r2SCAN gives Ti2MnCo (P4/mmm) an average electron speed at the Fermi level of 3.928 10⁵ m/s and a highest spin magnetic moment among all atomic sites of 0.990 μ_B.

r²SCAN+D4 predicts that MgTe (F-43m) has a ν_VRH of 0.344, a polycrystalline P-wave velocity of 3.877 km s⁻¹, a polycrystalline shear wave velocity of 1.893 km s⁻¹ and a Θ_D (elastic) of 196.7 K.

PBEsol gives Rh2Co3Cu3Al8 (Pmm2) (+2.25% shear strain between [100] and [010]) an average nearest-neighbor distance of 2.473 Å, a d_min(Co–first shell) of 2.431 Å and a maximum first-shell Co–neighbour separation r_max of 2.502 Å.

PBEsol predicts that a 2D form of tungsten ditelluride has an in-plane ⟨Y_2D⟩ of 95.04 N/m.

rev-vdW-DF2 gives β-Pb3P2O8 (R-3m) (+3% biaxial strain in the (11-20) plane, other dimensions held) an E(ε) − E(0) of 7.171 meV/atom and an avg. in-plane stress (+ = tension) of 2.420 GPa.

GW (G0W0 from LDA) gives wurtzite lithium fluoride a calculated smallest valence-to-conduction band gap at the same k-point of 12.92 eV. Measurements on LiF (rock salt, Fm-3m) find a band gap of 13.7 eV (mostly low-temperature values).

HSE06@PBE gives LiBiO3 (R-3c) a calculated smallest valence-to-conduction band gap at the same k-point of 1.702 eV. When LiBiO3 (Pccn) is measured, the optical gap is 1.8 eV (diffuse reflectance).

r2SCAN gives LuGdIn2 (Fm-3m) a total magnetic moment per atom of 1.86 μB per atom.

PBEsol gives BaPbSn2O6 (I4mm) an electron effective mass m* of 0.21 mₑ.

CHGNet 0.3.0 (machine-learned potential) predicts that hexagonal close-packed nickel (-0.8% biaxial strain in the (11-20) plane) has a lowest optical phonon frequency at Γ (imaginary shown as negative) of 153.1 cm⁻¹.

PET-OMat-S (machine-learned potential) gives BaSrTiPbO6 (Pmm2) (+0.8% biaxial strain in the (001) plane) a V/N of 14.9 Å3/atom.

PBE predicts that GeSi7C8 (P3m1) has an electron effective mass m* of 0.36 mₑ.